- monoclinic NbTaAlScO₈ (space group #3): PBEsol Sc–neighbour distance averaged over the 6 closest atoms 2.081 Å, Al–neighbour distance averaged over the 6 closest atoms 1.941 Å
- monoclinic Sc₃GaSeTe₅ (space group #6): PBE Sc–neighbour distance averaged over the 6 closest atoms 2.895 Å
- monoclinic GaSc₄YN₆ (space group #5): PBE Sc–neighbour distance averaged over the 6 closest atoms 2.264 Å
- monoclinic InSc₂Y₃N₆ (space group #8): PBE Sc–neighbour distance averaged over the 6 closest atoms 2.339 Å, Y–neighbour distance averaged over the 6 closest atoms 2.393 Å
- monoclinic W₂ScCuO₈ (space group #15): PBEsol Sc–neighbour distance averaged over the 6 closest atoms 2.105 Å
- triclinic InSc₃La₄O₁₂ (space group #2): PBEsol Sc–neighbour distance averaged over the 6 closest atoms 2.103 Å
- monoclinic Al₂ScY₃N₆ (space group #5): PBE Sc–neighbour distance averaged over the 6 closest atoms 2.288 Å, Y–neighbour distance averaged over the 6 closest atoms 2.375 Å
- Sc2GeSiO7 (space group Cm): PBEsol Sc–neighbour distance averaged over the 6 closest atoms 2.120 Å
- YScInAlN4 (space group Pm): PBEsol Sc–neighbour distance averaged over the 6 closest atoms 2.272 Å, In–neighbour distance averaged over the 6 closest atoms 2.297 Å
- monoclinic ordered Sc₀.₅Ga₀.₂₅Al₀.₂₅N (space group #8): PBE Sc–neighbour distance averaged over the 6 closest atoms 2.212 Å, Ga–neighbour distance averaged over the 6 closest atoms 2.190 Å
- monoclinic Ge₂Sc₂SeTe₄ (space group #8): PBEsol Sc–neighbour distance averaged over the 6 closest atoms 2.873 Å
- MgZnSc2Al2O8 (space group Imm2): PBEsol Sc–neighbour distance averaged over the 6 closest atoms 2.078 Å
- thortveitite-type Sc₂Si₂O₇: PBE Sc–neighbour distance averaged over the 6 closest atoms 2.139 Å
- monoclinic InSc₅N₆ (space group #12): r2SCAN Sc–neighbour distance averaged over the 6 closest atoms 2.261 Å
- YScSi2O7 (space group C2): PBE Sc–neighbour distance averaged over the 6 closest atoms 2.136 Å, Y–neighbour distance averaged over the 6 closest atoms 2.293 Å
- ScAl4InN6 (space group Cm): PBE Sc–neighbour distance averaged over the 6 closest atoms 2.172 Å, Al–neighbour distance averaged over the 6 closest atoms 2.117 Å